DFT results

Compound, Case, Theory, Remark, Result
conversion of NH2* and O* into NH* and OH* over the silicon-terminated (10-11) facet of hexagonal MoSi2, -, rev-vdW-DF2, this method missed its lab check, activation barrier from the separately adsorbed reactants 1.11 eV
N2H4* + Cl* → NH2NH* + HCl* over Rh(111) at an Cl precoverage of 4.0 per nm², surface cell area 1.01 nm², r2SCAN+rVV10//rev-vdW-DF2, the same calculation in rev-vdW-DF2 missed its lab check on clean surfaces' barriers; the slab's lower magnetic state isn't used, "activation barrier from the separately adsorbed reactants 1.42 eV; energy of the transition state less that on the clean surface, both relative to the gas 0.06 eV"
elementary step H2O* + Cl* → HCl* + OH* on Mo(110), -, rev-vdW-DF2, this method missed its lab check; the saddle is mainly another motion than the bond's breaking, activation barrier from the separately adsorbed reactants 1.33 eV
step in which adsorbed Al(C2H5)3 and adsorbed RhF6 react to give adsorbed Al(C2H5)3F and adsorbed RhF5 on Al/Rh-terminated RhAl(110), -, rev-vdW-DF2, this method missed its lab check; a lower minimum lies just before the saddle; the saddle is mainly another motion than the bond's breaking; further bonds break past the saddle; the top lies below the separated reactants or products, activation barrier from the separately adsorbed reactants -1.10 eV
reaction Ir(hfac)(CO)2* + O* → Ir(CF3C(O)CC(CF3)O)(CO)2* + OH* on Ir(211), hfac: hexafluoroacetylacetonate, r2SCAN+rVV10//rev-vdW-DF2, the same calculation in rev-vdW-DF2 missed its lab check, activation barrier from the separately adsorbed reactants 2.29 eV
surface reaction C5H5* + O* → cyclo[CCHCHCHCH]* + OH* over Ru(10-15), -, r2SCAN+rVV10//rev-vdW-DF2, the same calculation in rev-vdW-DF2 missed its lab check, activation barrier from the separately adsorbed reactants 1.46 eV
Al(C2H5)3Cl* + RuCl(CO)3* → Al(C2H5)2Cl* + Ru(C2H5)Cl(CO)3* on RuAl(100) (Al termination), -, rev-vdW-DF2, "this method missed its lab check; a pose with a barely broken bond is lower; the barrier may be too low, as DFT didn't follow the whole path; the barrier may be far too high, as the path may not begin at the reactant's lowest pose; an earlier saddle may be higher", activation barrier from the separately adsorbed reactants 2.29 eV
the reaction HCl* + O* → OH* + Cl* on Cu(111), -, r2SCAN+rVV10//rev-vdW-DF2, the same calculation in rev-vdW-DF2 missed its lab check; the top lies below the separated reactants or products, activation barrier from the separately adsorbed reactants -0.05 eV
surface step TiNF2* + H* → TiNF* + HF* on the N/Ti-terminated (100) face of TiN, -, r2SCAN+rVV10//rev-vdW-DF2, the same calculation in rev-vdW-DF2 missed its lab check; freeing the products takes more than this barrier; a reactant or product has no intact minimum, activation barrier from the separately adsorbed reactants 2.35 eV
step in which adsorbed AlCl2 and adsorbed CoCl2 react to give adsorbed AlCl3 and adsorbed CoCl on Al/Co-terminated CoAl(110), -, r2SCAN+rVV10//rev-vdW-DF2, "the same calculation in rev-vdW-DF2 missed its lab check; the energy of spin polarization is rev-vdW-DF2's; the program warned about an electronic state; may be too high, as its change with spin is borrowed; only an estimate, as no saddle converged; the slab's lower magnetic state isn't used", activation barrier from the separately adsorbed reactants 0.47 eV
reaction between RuCl4 and SiI3 adsorbates giving surface-bound RuCl3 and SiClI3 on the (110) face of CsCl-type RuSi terminated by both ruthenium and silicon, -, rev-vdW-DF2, "this method missed its lab check; the path may rise further; only an estimate, as no saddle converged; further bonds break past the saddle; the top lies below the separated reactants or products", activation barrier from the separately adsorbed reactants 1.21 eV
the reaction CH3C(CH2)CH2* + O* → CH3C(CH)CH2* + OH* on W(110), -, r2SCAN+rVV10//rev-vdW-DF2, the same calculation in rev-vdW-DF2 missed its lab check, activation barrier from the separately adsorbed reactants 1.49 eV